reaction AlH(N(CH3)2)2* → Al(N(CH3)2)2* + H* on Al-terminated D023-ZrAl3(110) by harmonic transition-state theory on r2SCAN+rVV10//rev-vdW-DF2 (remark: the same calculation in rev-vdW-DF2 missed its lab check on barriers) -> log₁₀ of the forward rate constant k_f (s⁻¹) at 200 °C 9.3, log₁₀ of the forward rate constant k_f (s⁻¹) at 300 °C 10.1, log₁₀ of the forward rate constant k_f (s⁻¹) at 400 °C 10.7, 300 °C reverse rate constant per site at unit coverages, log10(k/s⁻¹) 11.4, base-10 logarithm of the reactive sticking coefficient at 300 °C 0.0
BH2N(C(CH3)(NCH3))(CH3)* → Me-amd* + BH2* on the Ru(10-15) surface, Me-amd: N,N'-dimethylacetamidinate by harmonic transition-state theory on rev-vdW-DF2 (remark: this method missed its lab check on barriers; a lower, chelated state may have been missed) -> log₁₀ of the forward rate constant k_f (s⁻¹) at 200 °C 5.2, log₁₀ of the forward rate constant k_f (s⁻¹) at 300 °C 6.8, log₁₀ of the forward rate constant k_f (s⁻¹) at 400 °C 7.8
the reaction Pt(CH3)3(Cp)* → Pt(CH2)(CH3)2(Cp)* + H* on Si-terminated PtSi(011) (axes b < a < c) precovered with 3.8 N(CH3)2 per nm², 1.58 nm² cell by harmonic transition-state theory on rev-vdW-DF2 (remark: this method missed its lab check on clean surfaces' barriers; may be too fast, as any rise to the separated fragments isn't counted) -> log₁₀ of the forward rate constant k_f (s⁻¹) at 200 °C -4.0, log₁₀ of the forward rate constant k_f (s⁻¹) at 300 °C -1.1, log₁₀ of the forward rate constant k_f (s⁻¹) at 400 °C 0.9, log10 of the probability of reaction per impinging gas molecule at 300 °C, provided the layer does not block it -15.2
Ni(CH2CHCH2)2(a) → Ni(CH2CHCH2)(CH2CHCH)(a) + H(a) on Si-terminated NiSi2(111) predosed to a coverage of 7.8 Cl atoms/nm², surface cell area 1.15 nm² by harmonic transition-state theory on rev-vdW-DF2 (remark: this method missed its lab check on clean surfaces' barriers; it may split as it lands; the surface itself rearranges; the layer rearranges into a higher form than its reference, and a lower one may exist; may be too fast, as any rise to the separated fragments isn't counted) -> log₁₀ of the forward rate constant k_f (s⁻¹) at 200 °C -9.2, log₁₀ of the forward rate constant k_f (s⁻¹) at 300 °C -5.5, log₁₀ of the forward rate constant k_f (s⁻¹) at 400 °C -2.9
reaction Ni(Me-amd)* + H* → Ni* + HMe-amd* on Ni/Si-terminated NiSi(010) (axes b < a < c), HMe-amd: N,N'-dimethylacetamidine, Me-amd: N,N'-dimethylacetamidinate by harmonic transition-state theory on optB88-vdW//rev-vdW-DF2 (remark: the same calculation in rev-vdW-DF2 missed its lab check on barriers; the saddle is only one stage's, and another may be higher; DFT didn't follow the whole path) -> lg(k_f/s⁻¹) at 200 °C, site-normalised, unit coverages 0.1, lg(k_f/s⁻¹) at 300 °C, site-normalised, unit coverages 2.4, lg(k_f/s⁻¹) at 400 °C, site-normalised, unit coverages 4.1, 300 °C reverse rate constant per site at unit coverages, log10(k/s⁻¹) 6.0
the reaction Si3H8* → SiH3SiH2* + SiH3* on Si-terminated CoSi2(111) precovered with 1.8 PF3 per nm², 1.12 nm² cell by harmonic transition-state theory on RPBE//rev-vdW-DF2 (remark: the reactant is unbound in this method, so this means little) -> log₁₀ of the forward rate constant k_f (s⁻¹) at 200 °C -0.8, log₁₀ of the forward rate constant k_f (s⁻¹) at 300 °C 1.3, log₁₀ of the forward rate constant k_f (s⁻¹) at 400 °C 2.7
CH3CH2I* → CH3CHI* + H* on Mo(110) precovered with 3.6 PF3/nm², surface cell area 1.12 nm² by harmonic transition-state theory on rev-vdW-DF2 (remark: this method missed its lab check on clean surfaces' barriers; the path may rise further; only an estimate, as no saddle converged; further bonds break past the saddle) -> log₁₀ of the forward rate constant k_f (s⁻¹) at 200 °C -3.0, log₁₀ of the forward rate constant k_f (s⁻¹) at 300 °C 0.0, log₁₀ of the forward rate constant k_f (s⁻¹) at 400 °C 2.2
SiH3CH3* → SiH2CH3* + H* on F-precovered, Si-terminated tetragonal MoSi2(112) (16.9 F/nm²), surface cell area 1.24 nm² by harmonic transition-state theory on r2SCAN+rVV10//rev-vdW-DF2 (remark: the same calculation in rev-vdW-DF2 missed its lab check on clean surfaces' barriers; the surface itself rearranges; the layer has a lower arrangement that the search missed; the layer rearranges into a higher form than its reference, and a lower one may exist; may include a further rebuilding of the surface; only an estimate, as no saddle converged) -> log₁₀ of the forward rate constant k_f (s⁻¹) at 200 °C -4.5, log₁₀ of the forward rate constant k_f (s⁻¹) at 300 °C -1.8, log₁₀ of the forward rate constant k_f (s⁻¹) at 400 °C 0.1
the reaction COOH* → CO* + OH* on Ir(100) by harmonic transition-state theory on rev-vdW-DF2 (remark: this method missed its lab check on barriers) -> log₁₀ of the forward rate constant k_f (s⁻¹) at 200 °C 8.2, log₁₀ of the forward rate constant k_f (s⁻¹) at 300 °C 9.1, log₁₀ of the forward rate constant k_f (s⁻¹) at 400 °C 9.8, 300 °C reverse rate constant per site at unit coverages, log10(k/s⁻¹) 2.2
the reaction NiCl2* + H* → NiCl* + HCl* on Al-terminated Ni2Al3(10-11) by harmonic transition-state theory on rev-vdW-DF2 (remark: this method missed its lab check on barriers; the saddle is only one stage's, and another may be higher; DFT didn't follow the whole path) -> lg(k_f/s⁻¹) at 200 °C, site-normalised, unit coverages -8.7, lg(k_f/s⁻¹) at 300 °C, site-normalised, unit coverages -4.8, lg(k_f/s⁻¹) at 400 °C, site-normalised, unit coverages -2.0, 300 °C reverse rate constant per site at unit coverages, log10(k/s⁻¹) 11.4
SiH3CH3(a) → SiH2CH3(a) + H(a) on Si-terminated Mo3Si(110) predosed to a coverage of 17.7 F atoms/nm², surface cell area 1.35 nm² by harmonic transition-state theory on r2SCAN+rVV10//rev-vdW-DF2 (remark: the same calculation in rev-vdW-DF2 missed its lab check on clean surfaces' barriers; the surface itself rearranges; the layer rearranges into a higher form than its reference, and a lower one may exist) -> log₁₀ of the forward rate constant k_f (s⁻¹) at 200 °C -20.4, log₁₀ of the forward rate constant k_f (s⁻¹) at 300 °C -14.9, log₁₀ of the forward rate constant k_f (s⁻¹) at 400 °C -11.0, log10 of the probability of reaction per impinging gas molecule at 300 °C, provided the layer does not block it -27.7
the reaction Ru(cyclo[CH2CHCHCHCHCH])(C6H6)* → Ru(C6H6)* + cyclo[CH2CHCHCHCHCH]* on Al/Ru-terminated RuAl(110) by harmonic transition-state theory on r2SCAN+rVV10//rev-vdW-DF2 (remark: the same calculation in rev-vdW-DF2 missed its lab check on barriers; an adsorbate's ring lies on the surface, and has nearly left its metal; the slab's lower magnetic state isn't used) -> log₁₀ of the forward rate constant k_f (s⁻¹) at 200 °C 6.4, log₁₀ of the forward rate constant k_f (s⁻¹) at 300 °C 7.6, log₁₀ of the forward rate constant k_f (s⁻¹) at 400 °C 8.4
CH2F2(ads) → CHF2(ads) + H(ads) on the Rh(100) surface by harmonic transition-state theory on rev-vdW-DF2 (remark: this method missed its lab check on barriers) -> log₁₀ of the forward rate constant k_f (s⁻¹) at 200 °C 7.6, log₁₀ of the forward rate constant k_f (s⁻¹) at 300 °C 8.4, log₁₀ of the forward rate constant k_f (s⁻¹) at 400 °C 8.9, 300 °C reverse rate constant per site at unit coverages, log10(k/s⁻¹) 5.3, base-10 logarithm of the reactive sticking coefficient at 300 °C -4.7
elementary step Ti(CH3)Cl* → Ti(CH3)* + Cl* on Al3Ti(110) (Al termination) with Al(CH3) pre-adsorbed at 5.7 per nm², surface cell area 1.4 nm² by harmonic transition-state theory on rev-vdW-DF2 (remark: this method missed its lab check on clean surfaces' barriers; the layer has a lower arrangement that the search missed; the barrier may be too high, as the path starts above the reactants' lowest state; the layer rearranges into a higher form than its reference, and a lower one may exist; the search may have missed a lower arrangement of the layer) -> log₁₀ of the forward rate constant k_f (s⁻¹) at 200 °C 2.9, log₁₀ of the forward rate constant k_f (s⁻¹) at 300 °C 4.6, log₁₀ of the forward rate constant k_f (s⁻¹) at 400 °C 5.8
the reaction Al(C2H5)3* → Al(C2H5)2* + C2H5* on Al-terminated θ-CuAl2(001) precovered with 1.1 iPr-amd per nm², 1.83 nm² cell, iPr-amd: N,N'-diisopropylacetamidinate by harmonic transition-state theory on optB88-vdW//rev-vdW-DF2 (remark: the same calculation in rev-vdW-DF2 missed its lab check on clean surfaces' barriers; the surface itself rearranges; the layer rearranges into a higher form than its reference, and a lower one may exist; no saddle was found on the path; may be too fast, as any rise to the separated fragments isn't counted) -> log₁₀ of the forward rate constant k_f (s⁻¹) at 200 °C 11.8, log₁₀ of the forward rate constant k_f (s⁻¹) at 300 °C 12.0, log₁₀ of the forward rate constant k_f (s⁻¹) at 400 °C 12.1
Co(CH2CHCH2)(CO)3* → Co(CH2CHCH)(CO)3* + H* on Si-precovered Co/Si-terminated CoSi(100) (14.1 Si/nm²), surface cell area 1.56 nm² by harmonic transition-state theory on optB88-vdW//rev-vdW-DF2 (remark: the same calculation in rev-vdW-DF2 missed its lab check on clean surfaces' barriers; the surface itself rearranges) -> log₁₀ of the forward rate constant k_f (s⁻¹) at 200 °C 4.3, log₁₀ of the forward rate constant k_f (s⁻¹) at 300 °C 6.0, log₁₀ of the forward rate constant k_f (s⁻¹) at 400 °C 7.1, base-10 logarithm of the reactive sticking coefficient at 300 °C -4.2
CH3CH(CH2)CH3* → CH3C(CH2)CH3* + H* on Al/Cu-terminated η2-CuAl(001) (axes b < c < a) by harmonic transition-state theory on RPBE//rev-vdW-DF2 (remark: the barrier may be too low, as DFT didn't follow the whole path) -> log₁₀ of the forward rate constant k_f (s⁻¹) at 200 °C 3.1, log₁₀ of the forward rate constant k_f (s⁻¹) at 300 °C 4.9, log₁₀ of the forward rate constant k_f (s⁻¹) at 400 °C 6.1, 300 °C reverse rate constant per site at unit coverages, log10(k/s⁻¹) 8.5
reaction ZrCp2Cl2* + H* → ZrCpCl2* + CpH* on Si-terminated ZrSi2(021) (axes c < a < b) by harmonic transition-state theory on RPBE//rev-vdW-DF2 (remark: the barrier may be far too high, as the path may not begin at the reactant's lowest pose; DFT didn't follow the whole path) -> lg(k_f/s⁻¹) at 200 °C, site-normalised, unit coverages -3.3, lg(k_f/s⁻¹) at 300 °C, site-normalised, unit coverages -0.4, lg(k_f/s⁻¹) at 400 °C, site-normalised, unit coverages 1.6, 300 °C reverse rate constant per site at unit coverages, log10(k/s⁻¹) -4.5
the reaction SiH(CH3)2* → Si(CH3)2* + H* on Pt(111) by harmonic transition-state theory on optB88-vdW//rev-vdW-DF2 (remark: the same calculation in rev-vdW-DF2 missed its lab check on barriers; no saddle was found on the path) -> log₁₀ of the forward rate constant k_f (s⁻¹) at 200 °C 13.0, log₁₀ of the forward rate constant k_f (s⁻¹) at 300 °C 13.1, log₁₀ of the forward rate constant k_f (s⁻¹) at 400 °C 13.1, 300 °C reverse rate constant per site at unit coverages, log10(k/s⁻¹) 4.1
SiH3CH3(a) → SiH2CH3(a) + H(a) on Si-terminated NbSi2(10-12) predosed to a coverage of 5.2 I atoms/nm², surface cell area 1.53 nm² by harmonic transition-state theory on RPBE//rev-vdW-DF2 (remark: the surface itself rearranges; an adsorbed state may be short-lived; the layer rearranges into a higher form than its reference, and a lower one may exist; the reactant is unbound in this method, so this means little) -> log₁₀ of the forward rate constant k_f (s⁻¹) at 200 °C 8.9, log₁₀ of the forward rate constant k_f (s⁻¹) at 300 °C 9.3, log₁₀ of the forward rate constant k_f (s⁻¹) at 400 °C 9.5
reaction Ni(iPr-amd)2* → Ni(CH3CH(CH2)NC(CH3)NCH(CH3)CH3)(iPr-amd)* + H* on Al/Ni-terminated NiAl(110) precovered with 8.5 H per nm², 1.64 nm² cell, iPr-amd: N,N'-diisopropylacetamidinate by harmonic transition-state theory on rev-vdW-DF2 (remark: this method missed its lab check on clean surfaces' barriers; the barrier may be too low, as DFT didn't follow the whole path; may be too fast, as any rise to the separated fragments isn't counted) -> log₁₀ of the forward rate constant k_f (s⁻¹) at 200 °C 2.1
SiCl2N(CH3)2_ad → SiClN(CH3)2_ad + Cl_ad on the (010) facet of ScSi terminated by both Sc and Si (axis lengths c < a < b) by harmonic transition-state theory on rev-vdW-DF2 (remark: this method missed its lab check on barriers; the saddle has no imaginary mode on a rigid slab) -> log₁₀ of the forward rate constant k_f (s⁻¹) at 200 °C 12.4, log₁₀ of the forward rate constant k_f (s⁻¹) at 300 °C 12.4, log₁₀ of the forward rate constant k_f (s⁻¹) at 400 °C 12.4, 300 °C reverse rate constant per site at unit coverages, log10(k/s⁻¹) 7.6
the reaction AlH(CH3)2* → Al(CH3)2* + H* on Al-terminated γ-TiAl(110) precovered with 3.7 CH3CH(CH3)O per nm², 1.37 nm² cell by harmonic transition-state theory on optB88-vdW//rev-vdW-DF2 (remark: the same calculation in rev-vdW-DF2 missed its lab check on clean surfaces' barriers; an adsorbed state may be short-lived; the layer rearranges into a higher form than its reference, and a lower one may exist; the search may have missed a lower arrangement of the layer; the barrier may be far too high, as the top wasn't joined to the reactant; no saddle, as the path falls straight to the products; further bonds break past the saddle) -> log₁₀ of the forward rate constant k_f (s⁻¹) at 200 °C 5.6, log₁₀ of the forward rate constant k_f (s⁻¹) at 300 °C 6.8, log₁₀ of the forward rate constant k_f (s⁻¹) at 400 °C 7.7
SiBr2I* dissociation to SiBrI* and Br* on C54-phase TiSi2(131) with mixed Si/Ti termination (indexed with a < b < c) by harmonic transition-state theory on RPBE//rev-vdW-DF2 -> log₁₀ of the forward rate constant k_f (s⁻¹) at 200 °C 11.0, log₁₀ of the forward rate constant k_f (s⁻¹) at 300 °C 11.2, log₁₀ of the forward rate constant k_f (s⁻¹) at 400 °C 11.4
SiCl3CH3(ads) → SiCl2CH3(ads) + Cl(ads) on the Co(0001) surface by harmonic transition-state theory on r2SCAN+rVV10//rev-vdW-DF2 (remark: the same calculation in rev-vdW-DF2 missed its lab check on barriers; further bonds break past the saddle) -> log₁₀ of the forward rate constant k_f (s⁻¹) at 200 °C 5.1, log₁₀ of the forward rate constant k_f (s⁻¹) at 300 °C 6.3, log₁₀ of the forward rate constant k_f (s⁻¹) at 400 °C 7.2, 300 °C reverse rate constant per site at unit coverages, log10(k/s⁻¹) -8.5, base-10 logarithm of the reactive sticking coefficient at 300 °C -4.8
the reaction Ni(CH2CHCH2)2* → Ni(CH2CHCH2)(CH2CCH2)* + H* on Ni-terminated δ-Ni2Si(100) (axes b < a < c) precovered with 4.8 I per nm², 1.05 nm² cell by harmonic transition-state theory on r2SCAN+rVV10//rev-vdW-DF2 (remark: the same calculation in rev-vdW-DF2 missed its lab check on clean surfaces' barriers; close to its periodic image, so may depend on the cell's size; the barrier may be too high, as the path starts above the reactants' lowest state; the layer rearranges into a higher form than its reference, and a lower one may exist; may be too fast, as any rise to the separated fragments isn't counted) -> log₁₀ of the forward rate constant k_f (s⁻¹) at 200 °C -1.6, log₁₀ of the forward rate constant k_f (s⁻¹) at 300 °C 0.9, log₁₀ of the forward rate constant k_f (s⁻¹) at 400 °C 2.6
decomposition of adsorbed CHCN to adsorbed CH and adsorbed CN on Hf/N-terminated HfN(100) by harmonic transition-state theory on r2SCAN+rVV10//rev-vdW-DF2 (remark: the same calculation in rev-vdW-DF2 missed its lab check on barriers; the barrier may be too low, as DFT didn't follow the whole path) -> log₁₀ of the forward rate constant k_f (s⁻¹) at 200 °C -13.4, log₁₀ of the forward rate constant k_f (s⁻¹) at 300 °C -8.8, log₁₀ of the forward rate constant k_f (s⁻¹) at 400 °C -5.5, 300 °C reverse rate constant per site at unit coverages, log10(k/s⁻¹) 2.4
the reaction Zn(C2H5)2F* + WOF3* → WO(C2H5)F3* + Zn(C2H5)F* on W(110) by harmonic transition-state theory on r2SCAN+rVV10//rev-vdW-DF2 (remark: the same calculation in rev-vdW-DF2 missed its lab check on barriers; an adsorbate has partly split; the path's real top is probably higher; only an estimate, as no saddle converged) -> lg(k_f/s⁻¹) at 200 °C, site-normalised, unit coverages 2.0, lg(k_f/s⁻¹) at 300 °C, site-normalised, unit coverages 3.9, lg(k_f/s⁻¹) at 400 °C, site-normalised, unit coverages 5.1, 300 °C reverse rate constant per site at unit coverages, log10(k/s⁻¹) 5.3